[DFT (LDA)] InAl7P5As3 (Cm), neutral Al vacancy (site 7 of 7), 32-atom cell, from the pure elements (remark: doubtful: it includes the strain energy of another functional's geometry): formation energy = 3.89 eV
[DFT-r2SCAN] Y5HfN6 (C2/m), neutral Y vacancy (site 1 of 3), 36-atom cell, from the pure elements: formation energy = 4.62 eV
[DFT-PBEsol] Sc3PdAg3O8 (No. 12), V_O^{0} center (next to 1 Ag, 1 Pd and 2 Sc), pure-element reservoirs, 30-atom supercell: formation energy = 2.23 eV
[DFT-r2SCAN] Na2SrO2 (No. 164), V_Sr^{0} center, pure-element reservoirs, 45-atom supercell: formation energy = 8.11 eV
[DFT-r2SCAN] MoPt9Cu2 (No. 123), V_Pt^{0} center (site 1 of 4), pure-element reservoirs, 48-atom supercell: formation energy = 1.29 eV
[PET-MAD-S 1.6 (machine-learned potential)] Ti4V3C2N5 (No. 2), v_Ti^{0} center (site 1 of 2), pure-element reservoirs, 28-atom supercell: formation energy = 3.93 eV
[r²SCAN+D3(BJ)+SOC] HfTi2C3 (No. 139), V_Hf^{0} center, pure-element reservoirs, 30-atom supercell: formation energy = 9.70 eV
[PET-OMat-S+D3(BJ) (machine-learned potential)] In4Ga2Te3Se3 (No. 156), V_Se^{0} center (site 1 of 3), pure-element reservoirs, 36-atom supercell: formation energy = 2.38 eV